DFT results

formula & space group & functional & result \\
\hline
FeGeSe & P21/c & r2SCAN meta-GGA & n(Se 4p) per atom summed over filled states 4.3; centre of gravity of the occupied Se 4p states with respect to the top of the valence band -4.10 eV \\
cubic CrMnPtZn & F4̄3m, No. 216 & r2SCAN meta-GGA & Js 0.17 T; spin polarisation P(EF) 7 % \\
orthorhombic ErCoGa & Pnma, No. 62 & r2SCAN meta-GGA & volume-normalised absorption cross-section of a small spherical particle in water over 400–700 nm 16 μm²/μm³; volume-normalised absorption cross-section of a small spherical particle in water over 700–1350 nm 6.2 μm²/μm³ \\
monoclinic CeZrF₇ & P2₁, No. 4 & r2SCAN+U & Js 0.076 T \\